Computed values

Q: What does HSE06 hybrid DFT give for two-layer pseudowollastonite (CaSiO3) ((001) in-plane biaxial strain of -1%)?
A: The computed lowest direct band-gap energy E_dir is 6.523 eV.

Q: What does r2SCAN meta-GGA give for CaInF6 (Fm-3m)?
A: The computed electronic band gap is 0.00 eV.

Q: What does r²SCAN+D3(BJ) give for ordered In0.5Ga0.5S (R3m)?
A: The lowest optical-branch frequency at the BZ center (negative for an imaginary mode) is 21.56 1/cm.

Task: estimate the PET-MAD-S 1.6 (machine-learned potential) result for MgAg2GeSe4 (I-4) (under uniaxial strain of +1.6% in the [100] direction, other dimensions fixed) (remark: without LO-TO splitting).
Answer: highest phonon wavenumber at q = 0 (without LO–TO splitting) 278 1/cm

Task: estimate the r²SCAN+SOC result for AlPS2Se2 (P1) (remark: doubtful).
Answer: reciprocal of the direction-averaged inverse hole effective mass 0.959 mₑ

Task: estimate the r2SCAN meta-GGA result for CsInS2 (C2/c) (on the lattice of CsGaS2).
Answer: static k value 7.1

Q: What does vdW-DF3-opt2 give for Cs3Au2Br (Immm)?
A: The effective mass of electrons is 0.49 mₑ.

Q: What does r2SCAN meta-GGA give for ordered CaAs0.25P2.75 (P1)?
A: The computed electronic band gap is 1.36 eV.

Task: estimate the BEEF-vdW result for Ti3Mo2Si3C8 (P3m1).
Answer: electronic density of states near the Fermi level (within about 0.4 eV) 0.362 states/eV per atom

Task: estimate the MACE-MPA-0 (machine-learned potential) result for double perovskite Sr2AlNbO6.
Answer: volume per atom 12.2 Å³ per atom

Task: estimate the DFT (PBEsol) result for Pt4NbV3 (I4/mmm) (at the lattice parameters of Co4NbV3).
Answer: lowest optical-branch frequency at the BZ center (negative for an imaginary mode) 127.8 1/cm

Q: What does HSE06 hybrid DFT give for Cd2HgZnSe3S (Pmm2) ((001) in-plane biaxial strain of -2.4%)?
A: The computed lowest direct band-gap energy E_dir is 1.090 eV, the ΔE vs. the undeformed cell is 5.376 meV/atom and the mean in-plane stress (negative in compression) is -1.378 GPa.

Q: What does vdW-DF-cx give for In2AlAs2Sb (Cm) (remark: doubtful: it includes the strain energy of another functional's geometry)?
A: The formation energy is -0.20 eV per atom.

Task: estimate the CHGNet 0.3.0 (machine-learned potential) result for CaAlGa3O7 (P1).
Answer: volume per atom 13.7 Å³ per atom

Q: What does r2SCAN meta-GGA give for NaCaAsO4 (I-4)?
A: The effective mass of electrons is 0.52 mₑ.

Q: What does DFT-LDA give for Pt3TeS5 (Cm)?
A: The formation energy is -0.49 eV per atom.